Simulation summary

disordered RuO2 layer on Ru(0001), with 3.8 OH per nm² (a model of ruthenium's native oxide), reaction O-H* + MoO2Br2 → O-MoO2Br* + HBr, in-plane cell area 1.57 nm² by r2SCAN+rVV10 (remark: one patch of a glass that a learned potential made) → H-Br distance at the transition state (a bond that the reaction forms) 1.50 Å, Mo-O distance at the transition state (a bond that the reaction forms) 2.42 Å, O-H distance at the transition state (a bond that the reaction breaks) 1.60 Å, lower bound on the transition state's imaginary frequency 133 cm-1, zero-point correction to the transition-state energy (relative to the separated reactants) -0.12 eV